Crystal & Space group & System & experiment & Theory & Result \\
\hline
SrHg2InBi & C2/m & +2% biaxial strain in the (010) plane & - & r2SCAN & volume 30 Å³ per atom \\
Li$_{2}$Na$_{2}$SeTe & P4mm & - & - & SevenNet-0 (machine-learned potential) & volume 23 Å³ per atom \\
wurtzite-stannite Cu2HgGeS4 & Pmn21 & at 12 GPa & Cu2HgGeS4 (high-temperature orthorhombic, Pmn21) at ambient pressure: band gap 1.6 eV & GLLB-SC & calculated band gap 1.6 eV \\
Pd4Ag2ZnHg & P4/mmm & - & - & r2SCAN & volume 16 Å³ per atom \\